Within RPBE//r2SCAN+rVV10, the reaction Hf(acac)2* + 2 F* → Hf vacancy + HfF2(acac)2(g) at a top Hf atom (originally bonded to 5 F and 1 O) on amorphous HfO2 with 6.7 F per nm² (1.19 nm² cell) (remark: not checked against measurements; a state may be metastable; crowded by its periodic images; one patch of a glass that a learned potential made; the surface is metastable, as it has a lower form) is found to have an etch product desorption energy of 0.49 eV.
Within HSE06-D3(BJ)//r2SCAN+rVV10, the reaction ScBr2* + F* → Sc vacancy + ScFBr2(g) at a top Sc atom (originally bonded to 5 F) on fivefold site of ScF3(100) (1.62 nm² surface cell) (remark: not checked against measurements; a state may be metastable; the vacancy's form may be peculiar to r2SCAN+rVV10) is found to have an etch product desorption energy of 5.93 eV.
The reaction In(HCOO)2* + F* → In vacancy + InF(HCOO)2(g) at a top In atom (originally bonded to 6 F) on InF3 (01-12) surface (1.17 nm² surface cell) was studied in rev-vdW-DF2//r2SCAN+rVV10 (remark: not checked against measurements; a state may be metastable), where its etch product desorption energy equals 4.03 eV.
Within HSE06-D3(BJ)//r2SCAN+rVV10, the reaction Al(OCH3)3* + 3 H* (on O) → Al vacancy holding 3 H + Al(OCH3)3(g) at a top Al atom (originally bonded to 3 O) on amorphous Al2O3 with an unpassivated surface (1.11 nm² surface cell) (remark: not checked against measurements; one patch of a glass that a learned potential made) is found to have an etch product desorption energy of 4.27 eV.